DFT results

r2SCAN predicts that Hf0.5Zr0.5O2, tetragonal, S.G. P42/nmc, cation sites 6.25% Ga and 6.25% P (zero pressure, one Hf14Zr14Ga2P2O64 SQS) (remark: the same calculation in r2SCAN+rVV10 missed its lab check; the tetragonal cell is distorted, and is tetragonal only on average) has a mean static permittivity (at fixed strain) of 29.0, a lowest principal static permittivity (at fixed strain) of 20.2, a middle principal static permittivity (at fixed strain) of 31.2 and a highest principal static permittivity (at fixed strain) of 35.7. r2SCAN+rVV10 predicts that P21/c Hf0.5Zr0.5O2 with 12.5% of the cations replaced by Tm, charge-balanced by O vacancies at 3.12% site concentration (zero pressure, one Hf14Zr14Tm4O62 SQS) has a mean static permittivity (at fixed strain) of 18.0, a lowest principal static permittivity (at fixed strain) of 15.5, a middle principal static permittivity (at fixed strain) of 18.4 and a highest principal static permittivity (at fixed strain) of 20.0. r2SCAN+rVV10 with PBEsol's Born charges and ε∞ predicts that Ruddlesden-Popper-type Sr5Ti4O13 in which Ti is partly replaced by Al and Nb (1 and 1, respectively, per 2 formula units) (lowest-energy configuration found, zero stress, SG C2, ideal RP axes a ≤ b, single-domain, 0 K, strain held fixed) (remark: this method missed its lab check) has a mean static permittivity of 102, a static permittivity along a of 136, a static permittivity along b of 137 and a static permittivity along c of 32.4. r2SCAN+rVV10 gives polar orthorhombic Hf0.5Zr0.5O2 (space group Pca2_1) with 3.12% of the cations replaced by Sc and 1.56% of the anions replaced by H (zero pressure, one Zr16Hf15ScO63H SQS) a mean static permittivity (at fixed strain) of 22.7, a static permittivity along the long axis a (at fixed strain) of 19.9, a static permittivity along b (at fixed strain) of 24.3 and a static permittivity along the polar axis c (at fixed strain) of 24.0. r2SCAN+rVV10 gives Mg- and Nb-codoped o-Hf0.5Zr0.5O2 (Pca2₁), Mg at 6.25% and Nb at 12.5% of the cation sublattice (zero pressure, one Hf13Zr13Nb4Mg2O64 SQS) a mean static permittivity (at fixed strain) of 24.9, a static permittivity along the long axis a (at fixed strain) of 21.7, a static permittivity along b (at fixed strain) of 26.6 and a static permittivity along the polar axis c (at fixed strain) of 26.3. LDA predicts that rocksalt MgO with 2 Ti_Mg and 2 V_Mg per 16 f.u. (lowest-energy ordering found, zero-stress cell, space group C2/m, pseudocubic lattice parameters a ≤ b ≤ c, single domain at 0 K under fixed strain) (remark: the same calculation in r2SCAN+rVV10 missed its lab check; r2SCAN+rVV10 misses the rise in permittivity seen in real (Be,Mg)O films) has a mean static permittivity of 15.0, a static permittivity along a of 17.7, a static permittivity along b of 15.5 and a static permittivity along c of 11.8. PBEsol gives the layered Ruddlesden-Popper perovskite Ba4Zr3O10 ((001) film at -2% biaxial strain, space group Cmce, the ideal Ruddlesden-Popper cell's axes a ≤ b, single domain at 0 K and fixed strain) (remark: not checked against measurements; the Ruddlesden-Popper cell can't hold tilts that may lower it) a mean static permittivity of 36.0, a static permittivity normal to the film of 31.5, a static permittivity along a of 38.2, a static permittivity along b of 38.2 and a static permittivity along c of 31.5. LDA gives perovskite SrZrO3 with 2 Sc substituting for Zr and 1 O vacancy per 8 formula units (lowest-energy configuration found, zero stress, space group Pm, pseudocubic axes a ≤ b ≤ c, single-domain response at 0 K and constant strain) (remark: the same calculation in r2SCAN+rVV10 missed its lab check) a mean static permittivity of 27.8, a static permittivity along a of 30.4, a static permittivity along b of 26.3 and a static permittivity along c of 26.5. LDA gives tin-doped tetragonal-phase ZrO2 (P42/nmc), doping level 6.25% of cation sites (in-plane lattice fixed to the polar phase's (111) plane at -2% biaxial strain, most stable orientation of this phase, one Zr30Sn2O64 special quasirandom structure) (remark: the same calculation in r2SCAN+rVV10 missed its lab check; functionals disagree widely) a mean static permittivity (at fixed strain) of 44.2, a static permittivity normal to the film (at fixed strain, with its fourfold axis at about 55° to the film's normal) of 59.9, a lowest principal static permittivity (at fixed strain) of 21.0, a middle principal static permittivity (at fixed strain) of 36.3 and a highest principal static permittivity (at fixed strain) of 75.3. LDA gives monoclinic P21/c Hf0.5Zr0.5O2 with 3.12% anion-site C doping and 3.12% of O sites vacant for charge compensation (zero pressure, one Hf16Zr16C2O60 SQS) a mean static permittivity (at fixed strain) of 18.4, a lowest principal static permittivity (at fixed strain) of 16.0, a middle principal static permittivity (at fixed strain) of 19.3 and a highest principal static permittivity (at fixed strain) of 20.0. HSE06 predicts that Mg- and W-codoped o-HfO2 (Pca2₁), Mg at 6.25% and W at 6.25% of the cation sublattice (zero pressure, one Hf28Mg2W2O64 SQS) has a mean static permittivity (at fixed strain) of 22.2, a static permittivity along the long axis a (at fixed strain) of 19.0, a static permittivity along b (at fixed strain) of 24.1 and a static permittivity along the polar axis c (at fixed strain) of 23.5. PBEsol gives B1 MgO with 2 substitutional Zn on the Mg sublattice per 16-formula-unit supercell (one quasi-random cell, stress-free, space group Fmmm, pseudocubic axes a ≤ b ≤ c, single domain at 0 K and fixed strain) (remark: the same calculation in r2SCAN+rVV10 missed its lab check; r2SCAN+rVV10 misses the rise in permittivity seen in real (Be,Mg)O films) a mean static permittivity of 11.4, a static permittivity along a of 11.3, a static permittivity along b of 11.4 and a static permittivity along c of 11.4. LDA gives tetragonal (P42/nmc) ZrO2 with Sr on 6.25% of the cation sites and Nb on 12.5% of the cation sites (stress-free, one quasi-random Zr26Nb4Sr2O64 cell) (remark: the same calculation in r2SCAN+rVV10 missed its lab check; linear only in small fields) a mean static permittivity (at fixed strain) of 45.8, a lowest principal static permittivity (at fixed strain) of 23.7, a middle principal static permittivity (at fixed strain) of 54.4 and a highest principal static permittivity (at fixed strain) of 59.2. HSE06 gives Y- and W-codoped o-ZrO2 (Pca2₁), Y at 6.25% and W at 3.12% of the cation sublattice (zero pressure, one Zr29Y2WO64 SQS) a mean static permittivity (at fixed strain) of 25.9, a static permittivity along the long axis a (at fixed strain) of 21.4, a static permittivity along b (at fixed strain) of 28.2 and a static permittivity along the polar axis c (at fixed strain) of 28.0. r2SCAN predicts that ZrO2, tetragonal, S.G. P42/nmc, cation sites 12.5% La and 6.25% W (zero pressure, one Zr26La4W2O64 SQS) (remark: the same calculation in r2SCAN+rVV10 missed its lab check; the tetragonal cell is distorted, and is tetragonal only on average; the cell is held, and may deform if free; functionals disagree widely) has a mean static permittivity (at fixed strain) of 43.5, a lowest principal static permittivity (at fixed strain) of 22.6, a middle principal static permittivity (at fixed strain) of 47.5 and a highest principal static permittivity (at fixed strain) of 60.3. LDA gives Pca21 HfO2 with S replacing 1.56% of the anions (no external stress, supercell composition Hf32O63S) a mean static permittivity (at fixed strain) of 21.5, a static permittivity along the long axis a (at fixed strain) of 19.4, a static permittivity along b (at fixed strain) of 23.8 and a static permittivity along the polar axis c (at fixed strain) of 21.2.